Calculated properties

crystal; space group; theory; remark; net spin moment [μB/atom]
B2 ZrRu; Pm-3m; r²SCAN+rVV10; -; 0.00
hexagonal LuMnO3; P63cm, hexagonal; PBE+D3; -; 0.27
monoclinic Ca4GdO(BO3)3; Cm, monoclinic; PBE0; in its own antiferromagnetic order; 0.00
L10 MnPt; -; vdW-DF3-opt2; in its own antiferromagnetic order; 0.00
Ce3Al; P63/mmc; vdW-DF3-opt2; -; 0.41
tetragonal CeB4; P4/mbm, tetragonal; r²SCAN+D3; -; 0.03
BaDy2CuO5; Pnma; r2SCAN; "in its own antiferromagnetic order; 4f moments left out"; 0.00
tetragonal BaMn2As2; I4/mmm, tetragonal; optB88-vdW; in its own antiferromagnetic order; 0.00